Simulation summary

a free-standing (110) film of 6 cation layers cut from rutile (P42/mnm) TiO2, 2×1 cell, bare, doped with 1 Sr for Ti and 1 O vacancy per 38 Å² cell, dopants in the second cation layer
functional: r2SCAN on r2SCAN+rVV10 geometries
remark: not checked against measurements
solution energy (taking up rock-salt SrO and giving off rutile TiO2): 0.675 eV per Sr
E_vac offset change vs. undoped film (dopant-side face − far face): 0.35 eV

a free-standing (010) film of 6 cation layers cut from polar orthorhombic (Pca21) Hf0.5Zr0.5O2, polar axis c, Hf and Zr in alternate planes, 2×1 cell, bare, doped with 1 Sr for Hf and 1 O vacancy per 53 Å² cell, dopants in the outermost cation layer
functional: PBEsol on r2SCAN+rVV10 geometries
remark: not checked against measurements
solution energy with chemical potentials set by B1 SrO and m-HfO₂: -1.116 eV per Sr
E_vac offset change vs. undoped film (dopant-side face − far face): -1.41 eV

free-standing (1̄11) slab of monoclinic (P21/c) ZrO₂ with 6 cation layers, 2 H₂O per face per 44 Å² cell, with 1 Sr substituting Zr and 1 O vacancy in the same cell, dopants in the first cation layer
functional: r2SCAN+rVV10
remark: not checked against measurements; includes a lasting rearrangement of the host
solution energy with chemical potentials set by B1 SrO and m-ZrO₂: -0.637 eV per Sr